{"formula": "monoclinic Te5Se", "sg": "C2", "case": "(100) surface plane, 5.9-Å-thick slab", "xc": "r2SCAN+rVV10", "remark": "doubtful: the cell's symmetry or starting geometry may have kept it from a lower structure", "ionization potential (IP) [eV]": 5.69}
{"formula": "tetragonal Ca2SnPCl3", "sg": "P4/mmm", "case": "neutral vacancy on the chlorine sublattice (next to 2 Ca and 2 Sn), simulation box of 28 atoms", "xc": "DFT (PBE)", "average outward relaxation of the first-neighbor shell around the defect [Å]": -0.329, "largest displacement of a host atom [Å]": 0.768}
{"formula": "orthorhombic Co2NiSi6", "sg": "Immm", "case": "(100) surface plane, 7.6-Å-thick slab", "xc": "vdW-DF-cx", "DOS near EF (about ±0.2 eV) [states/eV per atom]": 0.545}
{"formula": "Mg2Zn5O7", "sg": "R3m", "case": "Ag substituting for Zn (site 5 of 5), 1 in 15", "xc": "DFT (PBE)", "substitutional energy [eV]": 3.75}
{"formula": "WGe2", "sg": "I4/mmm", "case": "(001) surface, 16.4 Å film", "xc": "r2SCAN meta-GGA", "DOS near EF (about ±0.2 eV) [states/eV per atom]": 0.504}
{"formula": "trigonal In6Ga6S6TeSe5", "sg": "P31m", "xc": "DFT-LDA", "remark": "doubtful: it includes the strain energy of another functional's geometry", "enthalpy of mixing ΔH_mix from the P-6m2 end members InGaSSe and InGaSTe [meV/atom]": 0.514}
{"formula": "tetragonal TaNbC2", "sg": "P4/mmm", "case": "(110) surface plane, 8.9-Å-thick slab", "xc": "optB88-vdW", "work function φ [eV]": 3.85}
{"formula": "SbBr3", "sg": "C2/m", "xc": "SCAN", "calculated largest energy gap near the Fermi level [eV]": 2.376, "calculated ε(lowest unoccupied) − ε(highest occupied) [eV]": 2.376}
{"formula": "NbSnS3Se", "sg": "Cm", "case": "sheet, 1 layer", "xc": "r2SCAN+D3(BJ)", "work function φ [eV]": 5.59}
{"formula": "tetragonal MnFe", "sg": "P4/mmm", "case": "(110) surface plane, 8.6-Å-thick slab", "xc": "DFT (PBE)", "remark": "doubtful", "work function φ [eV]": 3.97}
{"formula": "orthorhombic B3N2P", "sg": "Imm2", "case": "(100) surface plane, 6.9-Å-thick slab", "xc": "DFT-LDA", "ionization potential (IP) [eV]": 6.08}
{"formula": "willemite-II silicon nitride", "sg": "I-43d", "case": "gallium-on-silicon substitution, on 1 of 12 sublattice sites", "xc": "AM05", "remark": "doubtful: it includes the strain energy of another functional's geometry", "substitutional energy [eV]": 2.97}
{"formula": "HfWO4", "sg": "Pc", "xc": "DFT (PBE)", "DOS near EF (about ±0.4 eV) [states/eV per atom]": 0.339}
{"formula": "rock-salt zirconium nitride", "sg": "Fm-3m", "case": "(001) surface plane, 20.5-Å-thick slab", "xc": "DFT (PBEsol)", "work function φ [eV]": 2.32, "measured": "ZrN (Fm-3m): work function 3.9 eV"}
{"formula": "rhombohedral NbSiC2", "sg": "R3m", "case": "aluminum-on-silicon substitution, on 1 of 7 sublattice sites", "xc": "DFT (PBEsol)", "lattice constant a [Å]": 3.212, "c [Å]": 16.48, "average bond length at the dopant site (4 nearest neighbors) [Å]": 2.051, "ΔV/V (per-atom volumes) [%]": 1.022}
{"formula": "Sc2O3", "sg": "R3m", "case": "(11-20) surface, 10.2 Å film", "xc": "DFT (PBEsol)", "mean nearest-neighbor separation [Å]": 1.991, "film thickness (nucleus to nucleus) [Å]": 9.087, "shortest interatomic contact [Å]": 1.933}
{"formula": "ZnSb2O6", "sg": "P42/mnm", "case": "(100) surface, 4.7 Å film", "xc": "rev-vdW-DF2", "ionization potential (IP) [eV]": 8.12}
{"formula": "NaMg4Sc", "sg": "F-43m", "case": "neutral C interstitial, 24-atom cell, from the pure elements", "xc": "DFT (PBE)", "remark": "doubtful: it includes the strain energy of another functional's geometry", "formation energy [eV]": 0.88}
{"formula": "ε-Ag3Sn", "case": "(100) surface plane, 9.8-Å-thick slab", "xc": "DFT (PBE)", "E_surf [J/m2]": 0.56}
{"formula": "rock-salt LaSe", "sg": "Fm-3m", "case": "(110) surface, 6.3 Å film", "xc": "DFT-LDA", "work function φ [eV]": 2.78}
{"formula": "InGaSe2", "sg": "P-3m1", "case": "Fe substituting for Ga, under -1.2% of biaxial strain in the (0001) plane, 12.5% Fe", "xc": "r2SCAN+rVV10", "remark": "doubtful", "net spin magnetic moment per cell [μ_B]": 4.996, "maximum local spin moment [μ_B]": 3.636}
{"formula": "rhombohedral LuAP", "sg": "R-3c", "xc": "DFT (PBE)", "ΔHf [eV/atom]": -3.22}
{"formula": "orthorhombic Fe3Co", "sg": "Pmma", "xc": "DFT-LDA", "DOS near EF (about ±0.2 eV) [states/eV per atom]": 0.691, "electron spin polarization in an energy window around EF [%]": 5.57, "maximum local spin moment [μ_B]": 2.648}
{"formula": "NbSe2", "sg": "P63/mmc", "case": "sheet, 3 layers", "xc": "PBE+D3(BJ)", "energy of cleavage [J/m2]": 0.71}
{"formula": "rhombohedral HfZr4N5", "sg": "R-3m", "case": "tin-on-zirconium substitution (site 1 of 2), 8.33% Sn substitution", "xc": "DFT (PBEsol)", "lattice constant a [Å]": 3.219, "c [Å]": 39.57, "average bond length at the dopant site (6 nearest neighbors) [Å]": 2.273, "ΔV/V (per-atom volumes) [%]": 1.038}
{"formula": "tetragonal Ga2SbBi", "sg": "I-42d", "case": "tin-on-bismuth substitution, on 1 of 8 sublattice sites", "xc": "PET-OMat-S (machine-learned potential)", "substitutional energy [eV]": -0.02}
{"formula": "trigonal Mn2P2As3Cl3", "sg": "P31m", "xc": "DFT (PBEsol)", "DOS near EF (about ±0.2 eV) [states/eV per atom]": 0.170, "electron spin polarization in an energy window around EF [%]": -5.02, "maximum local spin moment [μ_B]": 3.877}
{"formula": "rock-salt InN", "sg": "Fm-3m", "case": "neutral In vacancy, 32-atom cell, In-rich", "xc": "PET-MAD-S 1.6 (machine-learned potential)", "formation energy [eV]": 4.69}
{"formula": "monoclinic TaNbAs2Sb2", "sg": "Cm", "xc": "DFT (PBEsol)", "density [g/cm³]": 9.270, "mean nearest-neighbor separation [Å]": 2.703, "lattice constant a [Å]": 9.831, "b [Å]": 3.488, "c [Å]": 14.05, "conventional unit-cell parameter β [deg]": 97.03}
{"formula": "trigonal GaAlP2", "sg": "P3m1", "case": "(11-20) surface plane, 7.8-Å-thick slab", "xc": "revPBE+D3(BJ)", "CBM depth below vacuum [eV]": 3.80}
{"formula": "monoclinic Ti2SiGe", "sg": "C2/m", "case": "(100) surface plane, 8.7-Å-thick slab", "xc": "r2SCAN meta-GGA", "mean nearest-neighbor separation [Å]": 2.625, "film thickness (nucleus to nucleus) [Å]": 6.781, "shortest interatomic contact [Å]": 2.609}
{"formula": "hexagonal lithium phosphide", "sg": "P63/mmc", "case": "silicon-on-phosphorus substitution, +2% biaxial strain in the (0001) plane, 1/18 doping", "xc": "DFT (PBEsol)", "substitutional energy [eV]": 2.59}